- Bi4Se7Si [P-3m1], ε_biax = -4.5% in the (0001) plane: r2SCAN+rVV10 strain component in the direction normal to (0001) 4.410 %